monoclinic AsSeI (space group P2₁/c, No. 14); r²SCAN+rVV10; shear modulus 9 GPa; Young's modulus 23 GPa
tetragonal SrH₂O (space group P4/nmm, No. 129); DFT (r2SCAN); density 3.83 g/cm³; energy above competing phases 0 meV/atom; cohesive energy 3.81 eV/atom
alumotantite (TaAlO₄); DFT (r2SCAN); bulk modulus 262 GPa
cubic Hg₃Se₂F₂ (space group I2₁3, No. 199); G0W0@HSE06; least direct gap by G0W0 from HSE06 3.52 eV; excess of the least direct gap over the band gap by G0W0 from HSE06 0.06 eV
orthorhombic FeCu₂O₄ (space group Imma, No. 74); r²SCAN+U; energy of formation -0.96 eV/atom
tetragonal MnGe₂ (space group I4/mcm, No. 140); DFT (r2SCAN); calculated band gap 0.00 eV
K2ZnSiTe4 (space group C2/c); DFT (r2SCAN); volume 35.4 Å³/atom
orthorhombic Ag₂Ba₂O₅ (space group Pna2₁, No. 33); r²SCAN+U+rVV10; density 5.98 g/cm³; energy above competing phases 58 meV/atom
monoclinic BaAs₂ (space group Pc, No. 7); DFT (r2SCAN); bulk modulus 29 GPa
monoclinic VBi₂O₅ (space group C2/c, No. 15); r²SCAN+U (remark: not an altermagnet); spin polarisation of a current along its best direction 0.00 %; largest altermagnetic splitting 0.00 eV; mean altermagnetic splitting 0.000 eV
hexagonal RhOs₃ (space group P-6m2, No. 187); DFT (r2SCAN); density 20.03 g/cm³; energy above competing phases 16 meV/atom; cohesive energy 7.44 eV/atom; states at Fermi level 0.74 per eV per atom
tetragonal Mn₂PrSi₂B (space group P4/mmm, No. 123); DFT (r2SCAN); volume 15.3 Å³/atom
orthorhombic GaY₂As (space group Cmcm, No. 63); G0W0@HSE06 with spin-orbit coupling; inversion energy by G0W0 (negative if inverted) -0.41 eV; margin of the class by G0W0 0.00 eV
tetragonal MgCs₂H₄ (space group I4/mmm, No. 139); DFT (r2SCAN); energy of formation -0.33 eV/atom
monoclinic NiMgGe₂O₆ (space group C2/c, No. 15), u: 7.0, double counting: following, bands: r2scan, kelvin: 600; r²SCAN+DMFT at 600 K with U = 7 eV, paramagnetic; paramagnet's gap by DMFT 3.7 eV; paramagnet's largest lasting local moment along one axis by DMFT 1.86 μB; largest instantaneous local moment along one axis by DMFT 1.89 μB
orthorhombic IrNi₂Li (space group Cmmm, No. 65); DFT (r2SCAN); shear modulus 93 GPa; Young's modulus 240 GPa